First-principles data

Q: What does r2SCAN give for monoclinic CuLiO2 (space group C2/m)?
A: The magnetic moment is 0.00 μB per atom.

Q: What does PBEsol+DMFT at 600 K with a fixed double counting, paramagnetic give for hexagonal NiTe (double counting: fixed, kelvin: 600)?
A: The paramagnet's gap by DMFT is 0.0 eV, the mass enhancement by DMFT is 1.4, the electronic heat capacity coefficient γ by DMFT, per formula unit is 4.7 mJ/(mol K²), the paramagnet's largest lasting local moment along one axis by DMFT is 0.1 μB and the largest instantaneous local moment along one axis by DMFT is 0.99 μB.

Q: What does r2SCAN give for Ca3TlAs (space group Cmmm)?
A: The density is 4.66 g/cm³, the energy above competing phases is 81 meV/atom, the cohesive energy is 3.09 eV/atom and the states at Fermi level is 0.35 per eV per atom.

Q: What does r2SCAN+U give for HgMn3O6 (space group C2/m)?
A: The magnetic moment is 0.94 μB per atom.